DFT results

Formula; Space group; Theory; Result
Ca2Ag4Zn5; Fmmm; r2SCAN; "field gradient Vzz (Ca) 3.08 ×10²¹ V/m²; field gradient's asymmetry (Ca) 0.00; quadrupole coupling size (Ca) 3.03 MHz; highest NQR line (Ca) 0.650 MHz; field gradient Vzz (Ag) -6.23 ×10²¹ V/m²; field gradient's asymmetry (Ag) 0.41"
francium zinc fluoride Fr2Zn3F8; C2/m; r2SCAN; "field gradient Vzz (Fr) -40.3 ×10²¹ V/m²; field gradient's asymmetry (Fr) 0.34"
rubidium silver neptunium selenide Rb2Ag2NpSe4; C2/m; r²SCAN+rVV10; "field gradient Vzz (Rb) -2.23 ×10²¹ V/m²; field gradient's asymmetry (Rb) 0.07; quadrupole coupling size (Rb) 7.20 MHz; highest NQR line (Rb) 3.60 MHz; field gradient Vzz (Ag) -1.11 ×10²¹ V/m²; field gradient's asymmetry (Ag) 0.80"
potassium silver vanadium sulfide K2AgVS4; Fddd; r²SCAN+rVV10; "field gradient Vzz (V) 1.77 ×10²¹ V/m²; field gradient's asymmetry (V) 0.83; quadrupole coupling size (V) 2.23 MHz; highest NQR line (V) 0.442 MHz; field gradient Vzz (S) -4.15 ×10²¹ V/m²; field gradient's asymmetry (S) 0.98"